First-principles data

Calculations on a neutral vacancy on the lithium sublattice (VLi) in Li$_{2}$RhPtGa$_{4}$ [R$\bar{3}$m] (32 atoms per supercell) with LDA yield a D(E) averaged from about 0.4 eV below to about 0.4 eV above E$_{F}$ of 0.354 states/eV per atom.
With PBE, we obtain for vanadium at the tungsten position in Hf$_{2}$Nb$_{3}$WN$_{6}$ [P3m1] (1/4 substitution) (remark: doubtful: the average over energy may be far from the value at the Fermi level itself, and can even change the other way) a D(E) averaged from about 0.4 eV below to about 0.4 eV above E$_{F}$ of 0.332 states/eV per atom.
Calculations on Be$_{3}$FeCoZn$_{3}$ [P$\bar{4}$m2] with LDA yield a D(E) averaged from about 0.4 eV below to about 0.4 eV above E$_{F}$ of 0.563 states/eV per atom, a spin polarization near the Fermi level of -14.17 % and a largest atomic spin magnetic moment of 1.478 μ_B.
Calculations on hcp Cd [P6$_{3}$/mmc] (biaxially strained by +2% in the (0001) plane) with PBE yield a D(E) averaged from about 0.4 eV below to about 0.4 eV above E$_{F}$ of 0.322 states/eV per atom.
Calculations on a neutral vacancy on the germanium sublattice (VGe) in Ti$_{2}$SiGe [C2/m] (28 atoms per supercell) with LDA yield a D(E) averaged from about 0.4 eV below to about 0.4 eV above E$_{F}$ of 0.742 states/eV per atom.
With PBE+D3(BJ), we obtain for arsenic at the selenium position (AsSe) in NbMoS$_{3}$Se [P3m1] (1/4 substitution) a D(E) averaged from about 0.4 eV below to about 0.4 eV above E$_{F}$ of 0.403 states/eV per atom.
Calculations on In$_{2}$TeSe [P4/mmm] with LDA yield a D(E) averaged from about 0.4 eV below to about 0.4 eV above E$_{F}$ of 0.387 states/eV per atom, a Voigt–Reuss–Hill shear modulus of 25.48 GPa, a Young's modulus (Voigt–Reuss–Hill average) of 66.56 GPa, an isotropic Poisson ratio (VRH) of 0.306, a polycrystalline longitudinal elastic wave velocity v$_{l}$ of 3.646 km/s and a polycrystalline shear wave velocity of 1.928 km/s.
With r2SCAN+SOC, we obtain for a neutral vacancy on the tungsten sublattice (VW) (site 1 of 2) in W$_{3}$MoSi$_{8}$ [C2/m] (36 atoms per supercell) a D(E) averaged from about 0.4 eV below to about 0.4 eV above E$_{F}$ of 0.092 states/eV per atom.